## trigonal Sn3Br2I4 (P-3m1)
SOGGA results
mean electron effective mass: 0.37 m_e